Within PBE+D3(BJ), a two-dimensional (2D) nanosheet of monoclinic ordered Hf0.5Ti0.5S2 (P2/m, No. 10) (1L nanosheet) is found to have an ionization potential of 6.00 eV.
Within revPBE, a (100) surface slab of RuNi (~8 Å thick ({111} of the parent cubic lattice), outermost Ni replaced by Co) is found to have a net moment of 0.45 μB per atom.